{"formula": "second TS in the Sc-O bond-breaking reaction of the Sc₂O₃ model cluster Sc(OH)₂(H₂O)-OSc(OH)₂(H₂O) with HF₂⁻(aq)", "case": "3 further explicit waters, etchant at 1 mol/L, a path on which the metal first binds the new group; at this point: Sc-F forms", "xc": "ωB97M-V/SMD//B3LYP-D4", "Sc-O Wiberg bond order (bond to the leaving group)": 0.39, "intrinsic atomic orbital charge on the central Sc [e]": 1.40, "intrinsic atomic orbital charge on the leaving O [e]": -0.86, "Sc-F Wiberg bond order (forming bond)": 0.07}